Computed values

Q: What does RPBE on r²SCAN geometries give for Ga on Rh's site at the coherent twin boundary on (111) in Rh (Fm-3m) (remark: not checked against measurements)?
A: The E_seg at the site nearest the fault plane, negative for binding is -0.061 eV and the segregation energy at the lowest-energy site near the fault (negative = bound) is -0.052 eV.

Task: estimate the transition-state theory on ωB97M-V//r²SCAN+rVV10 result for the reaction [C4H12NSi]* + Mo(cht)(CO)3 → [C4H12NSi]Mo(cht)(CO)2* + CO (Mo(cht)(CO)3 = tricarbonyl(cycloheptatriene)molybdenum) at a full inhibitor layer of bis(dimethylamino)dimethylsilane (bound by SiMe2(NMe2)2 + H* → SiC4H12N* + C2H7N; 2.1 per nm²) on non-crystalline SiO₂ with 4.1 surface OH groups per square nanometer (1.45 nm² supercell, gas pressure 10 Pa) (remark: not checked against measurements; from a constrained structure, not a true saddle; one patch of a glass that a learned potential made; the reference layer relaxed to a lower form; the slab has a lower form; with estimated vibrations).
Answer: log₁₀ of the net reaction rate per surface site (s⁻¹) at 150 °C, side reactions ignored -6.2, log₁₀ of the net reaction rate per surface site (s⁻¹) at 250 °C, side reactions ignored -5.3 and log₁₀ of the net reaction rate per surface site (s⁻¹) at 350 °C, side reactions ignored -4.7

Task: estimate the HSE06 ΔSCF on r²SCAN+rVV10 geometries result for a surface Ga atom (bonded to 5 O; 2.1 Å below the adsorbate-free surface's top heavy atom) beside intact adsorbed InCl3 on amorphous InGaZnO4 with 6.9 OH per nm² (coverage 0.86 per nm²) (remark: its lab check passed, but had no case like this; one small patch, and a learned potential made the glass; the surface is metastable, as it has a lower form; partly dissociated, with a bond stretched by over 18%; its calibration, in a metal, may not carry over; a bond of the surface opens).
Answer: Ga 2p3/2 XPS peak position on a binding-energy scale zeroed at the adsorbate-free surface's vacuum level and calibrated with one measured line 1121.99 eV

Q: What does LDA on r²SCAN+rVV10 geometries give for a substrate-free film of 16 cation planes cut parallel to (210) from a halite-type MgO crystal (Fm-3m) (2×1 surface unit cell, area 39 Å², H₂O adsorbed on both sides, 4 on each) (remark: not checked against measurements; sensitive to the arrangement of H)?
A: The absolute difference in E_vac between the top and bottom surfaces is 0.00 eV.

Task: estimate the transition-state theory on r²SCAN-D4//PBE0-D3(BJ) result for the gas-phase reaction TeEt2 + HF → TeEtF + C2H6 (remark: not checked against measurements; the barrier from the reactants' complex may be much higher).
Answer: log10 of the reaction frequency per molecule (s⁻¹) in 100 Pa of co-reactant at 200 °C -17.8, log10 of the reaction frequency per molecule (s⁻¹) in 100 Pa of co-reactant at 300 °C -14.1 and log10 of the reaction frequency per molecule (s⁻¹) in 100 Pa of co-reactant at 400 °C -11.5

Task: estimate the DFT (r2SCAN) result for the Al(fcc)/Ta(bcc, 4 ML)/Al(fcc) stack in the (111)/(110)/(111) orientation (stack listed bottom to top, 6:5:6 surface unit cells, maximum strain 3.1%, twist between close-packed rows of successive crystals 19° then 19°, leads twinned) (remark: this method missed its lab check; an idealized interface).
Answer: work of adhesion between the Ta and the upper Al 3.48 J/m^2

Task: estimate the r²SCAN+rVV10 result for ZB GaN containing 25% zinc and 25% hafnium (cation basis) (fully relaxed, single Ga₂₄Zn₁₂Hf₁₂N₄₈ SQS).
Answer: volume per cation 24.69 Å^3

Task: estimate the DFT (r2SCAN) result for a Sr atom occupying an In lattice site (Sr_In) in bixbyite In₂O₃ (Ia3̄) (-1 charge state, on the S₆ indium site).
Answer: on-site IFC of Sr (softest axis) 5.8 eV/Å², on-site force constant of Sr along the intermediate principal axis 14.2 eV/Å² and on-site force constant of Sr along the stiffest direction 14.2 eV/Å²

Task: estimate the DFT (r2SCAN) result for an In atom (bonded to 5 O; to 6 O without the defect; 2.53 Å from the defect) at an O vacancy (charge 0; the missing O was bonded to 3 In and 1 Ga; nearest metals In at 1.3 Å, Ga at 2.0 Å, In at 2.4 Å, In at 2.5 Å and Zn at 3.1 Å) in In-Ga-Zn oxide (amorphous, 1:2:1 metal atomic ratio) (remark: such values missed their lab check, which had only other elements; a learned potential made the glass).
Answer: ¹¹⁵In quadrupole coupling C_Q (eQV_zz/h) 172 MHz and η (EFG) 0.58

Q: What does ωB97M-V/SMD//B3LYP-D4 give for Si–C bond cleavage by HF in the low-k organosilicate cluster model SiF₃-CH₃ in aqueous solution (plus 6 explicit H2O, etchant conc. 1 M, proceeding associatively) (remark: this method missed its lab check)?
A: The electronic energy change from the isolated reactants to the product complex is -146.1 kJ mol⁻¹.

Task: estimate the RPBE//rev-vdW-DF2 result for CH₃N* → CH₂N* + H* on the Si-terminated tetragonal MoSi₂(112) surface (remark: the surface itself rearranges; the barrier may be too low, as DFT didn't follow the whole path).
Answer: energy barrier for the surface reaction from the adsorbed initial state 1.46 eV

Task: estimate the hybrid DFT (HSE06) result for TaNiGe (Pnma) (r2SCAN-optimized geometry with lattice parameters b < a < c).
Answer: G/A (ballistic) across (111) 0.362 ×10¹⁵ S/m²

Task: estimate the transition-state theory on HSE06-D3(BJ)//r²SCAN+rVV10 result for tricarbonyl(trimethylenemethane)ruthenium adsorbed on a full inhibitor layer of acetic acid (bound by AcOH + OH* → C2H3O2* + H2O; 3.4 per nm²), less one molecule per cell, on amorphous WO₃, OH coverage 4.1 nm⁻² (native WOx model) (1.46 nm² supercell, gas pressure 10 Pa) (remark: not checked against measurements; one patch of a glass that a learned potential made; with estimated vibrations).
Answer: log10 of the equilibrium fractional coverage by the intact molecule at 250 °C, ignoring reactions -5.8

Task: estimate the r²SCAN+rVV10 result for HfCp(NMe2)3 adsorbed on Si0.5Ge0.5(100)-(2×1), with one Cl on each dimer atom (non-dissociative adsorption, θ = 0.82 nm⁻²) (remark: not checked against measurements; the gap nearly closes, so it's sensitive to the cell and method; one random arrangement of the alloy).
Answer: adsorption energy, defined as E(adsorbate/surface) − E(surface) − E(free adsorbate) -0.63 eV

Q: What does transition-state theory on optB88-vdW//r²SCAN+rVV10 give for the reaction [C2H3O2]* + HfCl4 → Cl* + [C2H3O2]HfCl3* at a full inhibitor layer of acetic acid (bound by AcOH + OH* → C2H3O2* + H2O; 5.7 per nm²) on (0001) surface of wurtzite CoO bearing 5.7 bridging OH groups per square nanometre, representing cobalt native oxide (1.40 nm² supercell, gas pressure 10 Pa) (remark: not checked against measurements; a higher saddle may lie on the way; an unconfirmed saddle; this method nearly closes the oxide's gap; with estimated vibrations)?
A: The Arrhenius activation energy of the reaction from the adsorbed state at 250 °C is 0.35 eV, the log10 of the forward rate constant from the adsorbed state (s⁻¹) at 250 °C is 9.7 and the log10(forward TOF / s⁻¹) at 250 °C, without the back reaction is 0.5.

Task: estimate the LAK on r²SCAN geometries result for a Ga atom (bonded to 4 O; 3.83 Å from the defect) at interstitial H (charge +1; as a hydroxyl; nearest metals In at 2.6 Å, In at 2.6 Å, Ga at 2.8 Å, In at 2.8 Å and In at 3.2 Å) in a-InGaO (In:Ga = 3:1) (remark: such values missed their lab check; a learned potential made the glass; includes a lasting rearrangement of the glass).
Answer: ⁷¹Ga quadrupolar coupling constant C_Q -10.9 MHz

Q: What does DFT-PBEsol give for the fcc-Cu(111)/hcp-Ru(0001) interface at an interfacial O coverage of 6.8 atoms nm⁻² (sequence from the lowest layer up, 13:12 near-coincidence of surface cells, strains within 1.4%, 16° rotation between one crystal's close-packed rows and the next's) (remark: the same calculation in r2SCAN missed its lab check; an idealized interface; the parted faces rebuild; a lower structure may exist)?
A: The work of separation for the easiest cleavage plane is 1.78 J/m^2.

Task: estimate the PBEsol on r²SCAN+rVV10 geometries result for a substrate-free Hf₀.₅Zr₀.₅O₂ film 6 cation layers thick, cut parallel to the (001) plane of the tetragonal P42/nmc crystal (indices based on a 3.6 × 3.6 × 5.2 Å unit cell, layered Hf/Zr ordering, 1 adsorbed H₂O per face, 26 Å² surface cell) (remark: not checked against measurements; the film left that phase as it relaxed, and what it became depends on the search).
Answer: slab energy in excess of the bulk crystal and free H₂O at 0 K, divided by the total area of both surfaces 0.157 J/m^2 and total energy referenced to the bulk monoclinic (P21/c) crystal and isolated H₂O molecules at T = 0 K 148.7 meV per cation

Q: What does PBE0-D3(BJ) give for the gas-phase reaction Sn(NEt2)4 + NH3 → Sn(NH2)(NEt2)3 + HNEt2 (remark: not checked against measurements; the barrier from the reactants' complex may be much higher)?
A: The ΔH‡ (298 K), one step, relative to separated reactants is 30.2 kJ mol⁻¹ and the Eyring activation entropy of one step at 298 K and 1 bar, with separated reactants as reference is -165 J/(mol K).

Q: What does r²SCAN ΔSCF give for Ta at an interstitial site (Taᵢ) in 4H-SiC (P6₃mc) (4H polytype, charge +1, atom: Ta with 6 C at 2.12 to 2.47 Å and 6 Si at 2.26 to 2.65 Å, part of the defect) (remark: such values missed their lab check, which had only other elements; the frozen core may make Ta's shifts 10 to 20% too large)?
A: The Ta 4f XPS chemical shift vs. Ta on the Si site (q = +1) is -2.63 eV, the initial-state contribution to the Ta 4f core-level shift relative to substitutional Ta on the Si site in charge state +1 is -2.50 eV and the core-hole screening contribution to the Ta 4f binding-energy shift with respect to substitutional Ta_Si with charge +1 is -0.13 eV.

Q: What does ωB97M-V//ωB97X-D3(BJ) give for the gas-phase ion-pair formation e⁻ + Ru(CO)4(CNMe) → Ru(CO)4⁺ + CNMe⁻ (as loosely held pieces) + e⁻ (CNMe: methyl isocyanide) (remark: not checked against measurements; far from the other functionals)?
A: The thermochemical threshold Eth(0 K) is 8.93 eV.

Q: What does rev-vdW-DF2 on r²SCAN+rVV10 geometries give for Ti adatom on free-standing 1H-phase MoS₂ monolayer under 4% biaxial tension with a top-face and a bottom-face S vacancy placed as close as possible (remark: not checked against measurements; leaving the opening costs more)?
A: The through-plane migration barrier across the sheet from the landing site is 1.83 eV.

Task: estimate the DFT-PBEsol result for rocksalt YTe (Fm3̄m) (r2SCAN lattice parameters and atomic positions) (remark: without dispersion, so weakly bound layers or chains may lie too far apart; the lattice has imaginary phonons at 295 K in one or more functionals).
Answer: ρλ at constant λ 12.1 ×10⁻¹⁶ Ω m²

Q: What does DFT (r2SCAN) give for layered hexagonal (held flat) Al0.75Sc0.25N with Ga on 16.7% of the cation sites (stress-free, one quasi-random Al28Sc12Ga8N48 cell)?
A: The cell length a is 3.403 Å and the lattice constant c is 4.325 Å.

Q: What does rev-vdW-DF2 on r²SCAN+rVV10 geometries give for one HF molecule in hydrogenated amorphous carbon (a-C:H) with 36% H (modelled as C96H54) (at one cell's lowest site, centred 2.1 Å from the nearest atom of the undisturbed glass, closest contact H to C 1.97 Å) (remark: not checked against measurements; the glass is a bond-switching model)?
A: The incorporation energy E_inc (free-gas reference, negative means bound) is -0.38 eV.

Task: estimate the r²SCAN+rVV10 result for Mo adatom on free-standing 1H-MoS₂ monolayer with a θ = 21.8° 5-7 tilt GB featuring S-S bonds (at its adsorption site) (remark: this method missed its lab check).
Answer: distance of the atom from the monolayer mid-plane 0.00 Å

Q: What does r²SCAN+rVV10//rev-vdW-DF2 give for the reaction Si2H6* → 2 SiH3* on Si-terminated C54-TiSi2(111) precovered with 8.8 Br per nm² (1.36 nm² cell) (remark: not checked against measurements; the surface itself rearranges; an adsorbed state may be short-lived; the layer has a lower arrangement that the search missed; may include a further rebuilding of the surface; the layer is metastable)?
A: The reaction energy relative to isolated adsorbed species, without coadsorbate interactions is 1.29 eV.

Task: estimate the RPBE on rescaled r²SCAN geometries result for a freestanding 3.11 nm (111) film of Ir (Fm3̄m) (14-atomic-layer slab, ordered O adsorption on the top side at a coverage of 7.8 × 10¹⁴ atoms/cm², conduction along [12̄1] at 300 K) (remark: not checked against measurements).
Answer: ballistic-limit G/W (chemical potential shift Δμ = -0.2 eV) 58.6 G₀/nm, ballistic-limit G/W (chemical potential shift Δμ = -0.1 eV) 58.9 G₀/nm, ballistic-limit G/W (chemical potential shift Δμ = +0.1 eV) 57.9 G₀/nm and ballistic-limit G/W (chemical potential shift Δμ = +0.2 eV) 58.2 G₀/nm

Q: What does ωB97M-V//ωB97X-D3(BJ) give for the gas-phase dissociation TiCpCl2⁺ → TiCl2 + Cp⁺ (remark: not checked against measurements; unsure, as CCSD(T) disagrees)?
A: The dissociation energy at 0 K is 4.37 eV.

Q: What does DFT-PBEsol give for the layered Ruddlesden-Popper perovskite Sr₂ZrO₄ (zero-stress P42/ncm geometry, axes as in the high-symmetry RP parent cell, a ≤ b) (remark: the same calculation in PBEsol on the r2SCAN+rVV10 structure missed its lab check)?
A: The optical dielectric constant ε_opt (E ∥ a) is 4.22, the ε∞ (E ∥ b) is 4.22 and the optical-frequency dielectric constant for E ∥ c is 4.17.

Task: estimate the B2GP-PLYP-D3(BJ)//ωB97X-D3(BJ) result for the gas-phase dissociation TeH(tBu) → TeH + tBu (remark: not checked against measurements).
Answer: BDE(0 K) 1.99 eV

Task: estimate the harmonic transition-state theory on RPBE//rev-vdW-DF2 result for CH₃NC(CH₃)(O)NCH₃(ads) → CH₃NC(CH₃)O(ads) + CH₃N(ads) on Ni(111).
Answer: log10(kf/s⁻¹) at 200 °C 11.1, log10(kf/s⁻¹) at 300 °C 11.5, log10(kf/s⁻¹) at 400 °C 11.8 and log10 of the reverse rate coefficient in s⁻¹ per surface site at 300 °C, for unit coverages of the reacting species -9.8